{"formula": "PbSi4CGe4", "sg": "Imm2", "case": "Sb substituting for Ge (site 1 of 4), 25% Sb", "xc": "PBE", "remark": "doubtful", "N(E) within ~0.4 eV of EF [states/eV per atom]": 0.214}